1. initially bare Pt(110), after adsorbing 9.2 Cl per nm², 0.87 nm² cell: r2SCAN+rVV10 (remark: its electronic state is in doubt; r2SCAN+rVV10's magnetism here may be an artefact; this method missed its lab check on level shifts) electronic work function 6.70 eV, ΔΦ relative to the unmodified surface 1.36 eV
2. clean NiSi(010) (Pnma setting, b the shortest axis), inhibitor layer of butanethiol (bound by BuSH → C4H9S* + H*), surface cell area 1.13 nm², 0.9 molecules nm⁻²: r2SCAN+rVV10 (remark: the slab has a lower form) vacuum level relative to the Fermi level, E_vac − E_F 4.19 eV
3. Os grown pseudomorphically on Mg(0001), 3 ML: r2SCAN+rVV10 electronic work function (EWF) 4.54 eV, nearest-neighbour distance between first-layer atoms and substrate Mg atoms 2.77 Å, top-layer spin magnetic moment per atom (Hirshfeld, absolute value) 0.00 Bohr magnetons, surface-layer d-band centre with respect to the Fermi level -1.41 eV
4. Co grown pseudomorphically on Ta(110), 1 ML coverage: r2SCAN+rVV10 electronic work function (EWF) 3.82 eV, nearest-neighbour distance between first-layer atoms and substrate Ta atoms 2.51 Å, Bader atomic charge averaged over the first layer -0.35 e, top-layer spin magnetic moment per atom (Hirshfeld, absolute value) 1.73 Bohr magnetons, surface-layer d-band centre with respect to the Fermi level -1.60 eV
5. palladium silicide (P6̄2m, no. 189), unsupported nanowire of diameter 0.56 nm with its axis along [0001], made, 6 atoms per unit cell, composition Pd₄Si₂: DFT (r2SCAN) (remark: this method missed its lab check on elements' work functions; partly reconstructed from the ideal cut; may not be converged in k-points) workfunction ϕ 3.95 eV
6. PF₃ adlayer on the Ru(0001) surface, slab cell with a surface area of 1.02 nm²: rev-vdW-DF2 φ (coverage 6.9 nm⁻²) 5.76 eV, adsorbate Bader charge, averaged over the adlayer, at 6.9 adsorbates/nm² -0.06 e
7. IrSi (Pnma), free-standing 0.59 nm diameter [001] nanowire, 12 atoms per repeat, as Ir6Si6: RPBE on rescaled r2SCAN geometries (remark: this method missed its lab check on elements' work functions; partly reconstructed from the ideal cut) workfunction ϕ 4.51 eV
8. Cl-covered NiAl(110) at a coverage of 1.1 Cl atoms/nm², starting from the clean surface, 0.92 nm² slab cell: rev-vdW-DF2//r2SCAN+rVV10 (remark: r2SCAN+rVV10 missed its lab check on level shifts) electronic work function 4.86 eV, ΔΦ relative to the unmodified surface -0.03 eV
9. aluminum (Fm3̄m, no. 225), freestanding 1.15 nm thick membrane with (111) surface orientation, made, thickness: 5 atomic layers, adsorbate: O (ordered, top side only), coverage: 7.3 atoms/nm²: PBEsol on rescaled r2SCAN geometries (remark: this method missed its lab check on elements' work functions) WF (avg. of top and bottom faces) 4.23 eV
10. adlayer of acac on Sc/Si-terminated ScSi(010) (axes c < a < b), 1.6 nm² cell, acac: acetylacetonate: rev-vdW-DF2 (remark: lies above a mixture of thinner and denser layers in rev-vdW-DF2) φ (coverage 1.3 nm⁻²) 2.75 eV, adsorbate Bader charge, averaged over the adlayer, at 1.3 adsorbates/nm² -0.86 e, φ (coverage 1.9 nm⁻²) 2.69 eV, adsorbate Bader charge, averaged over the adlayer, at 1.9 adsorbates/nm² -0.83 e
11. rhodium silicide (P2₁3, no. 198), unsupported nanowire of diameter 1.16 nm with its axis along [110], made, 54 atoms per unit cell, composition Rh₂₇Si₂₇: PBEsol on rescaled r2SCAN geometries (remark: this method missed its lab check on elements' work functions) workfunction ϕ 4.78 eV
12. Nb grown pseudomorphically on Ir(110), 3 ML: r2SCAN+rVV10 electronic work function (EWF) 3.97 eV, nearest-neighbour distance between first-layer atoms and substrate Ir atoms 2.72 Å, Bader atomic charge averaged over the first layer 0.85 e, top-layer spin magnetic moment per atom (Hirshfeld, absolute value) 0.48 Bohr magnetons, surface-layer d-band centre with respect to the Fermi level 0.76 eV
13. Au grown pseudomorphically on Ti(0001), 1 ML coverage: r2SCAN+rVV10 (remark: the slab's magnetism may be an artefact) electronic work function (EWF) 4.05 eV, nearest-neighbour distance between first-layer atoms and substrate Ti atoms 2.75 Å, top-layer spin magnetic moment per atom (Hirshfeld, absolute value) 0.00 Bohr magnetons, surface-layer d-band centre with respect to the Fermi level -4.51 eV
14. Rh (Fm-3m), free-standing 0.76 nm thick (100) film, 4 atomic layers, with 6.9 Cl atoms/nm² adsorbed in an ordered layer on the top face: RPBE on rescaled r2SCAN geometries (remark: this method missed its lab check on elements' work functions) WF (avg. of top and bottom faces) 5.21 eV
15. surface-bound CO on the mixed Al/Co-terminated (110) plane of CoAl, slab cell with a surface area of 0.91 nm²: rev-vdW-DF2 (remark: at best metastable in rev-vdW-DF2; a forced packing, past saturation; lies above a mixture of thinner and denser layers in rev-vdW-DF2) φ (coverage 14.3 nm⁻²) 6.03 eV, adsorbate Bader charge, averaged over the adlayer, at 14.3 adsorbates/nm² -0.37 e
16. PhEt overlayer on Mo(111), 1.55 nm² cell, PhEt: ethylbenzene: rev-vdW-DF2 φ (coverage 3.9 nm⁻²) 3.07 eV, adsorbate Bader charge, averaged over the adlayer, at 3.9 adsorbates/nm² -0.53 e
17. Pd adatom on free-standing graphene with a 21.8° tilt grain boundary of pentagon-heptagon pairs, adsorbed state, 96-atom supercell of the sheet: r2SCAN+rVV10 adatom-side work function 4.13 eV
18. titanium nitride (Fm3̄m, no. 225), unsupported nanowire of diameter 1.21 nm with its axis along [110], made, 36 atoms per unit cell, composition Ti₁₈N₁₈: PBEsol on rescaled r2SCAN geometries (remark: this method missed its lab check on elements' work functions) workfunction ϕ 4.03 eV
19. adlayer of hfac on Ir(211), 1.82 nm² cell, hfac: hexafluoroacetylacetonate: rev-vdW-DF2 φ (coverage 2.2 nm⁻²) 5.96 eV, adsorbate Bader charge, averaged over the adlayer, at 2.2 adsorbates/nm² -0.68 e, φ (coverage 2.7 nm⁻²) 5.87 eV, adsorbate Bader charge, averaged over the adlayer, at 2.7 adsorbates/nm² -0.64 e
20. clean Cu(111), inhibitor layer of pinacolborane (bound by HBpin → BC6H12O2* + ½ H2), surface cell area 1.48 nm², 0.7 molecules nm⁻²: r2SCAN+rVV10 vacuum level relative to the Fermi level, E_vac − E_F 4.07 eV
21. epitaxial Mg film lattice-matched in plane to bare Ti-terminated TiN(111), 1 ML coverage: r2SCAN+rVV10 (remark: the slab's magnetism may be an artefact) electronic work function (EWF) 4.27 eV, nearest-neighbour distance between first-layer atoms and substrate Ti atoms 3.03 Å, top-layer spin magnetic moment per atom (Hirshfeld, absolute value) 0.00 Bohr magnetons
22. pseudomorphic Re on Pt(100), 1 monolayer: r2SCAN+rVV10 electronic work function (EWF) 5.53 eV, nearest-neighbour distance between first-layer atoms and substrate Pt atoms 2.65 Å, Bader atomic charge averaged over the first layer 0.33 e, top-layer spin magnetic moment per atom (Hirshfeld, absolute value) 0.00 Bohr magnetons, surface-layer d-band centre with respect to the Fermi level -0.95 eV
23. an adlayer of CH3O on Al-terminated Al3Ti(110), 1.4 nm² cell: rev-vdW-DF2 φ (coverage 0.7 nm⁻²) 4.00 eV, adsorbate Bader charge, averaged over the adlayer, at 0.7 adsorbates/nm² -0.97 e, φ (coverage 2.9 nm⁻²) 3.44 eV, adsorbate Bader charge, averaged over the adlayer, at 2.9 adsorbates/nm² -0.96 e, φ (coverage 4.3 nm⁻²) 3.02 eV, adsorbate Bader charge, averaged over the adlayer, at 4.3 adsorbates/nm² -0.97 e
24. an adlayer of atomic F on Si-terminated ZrSi2(021) (axes c < a < b), 0.92 nm² cell: rev-vdW-DF2 (remark: the surface itself rearranges; lies above a mixture of thinner and denser layers in rev-vdW-DF2) φ (coverage 8.7 nm⁻²) 5.61 eV, adsorbate Bader charge, averaged over the adlayer, at 8.7 adsorbates/nm² -0.86 e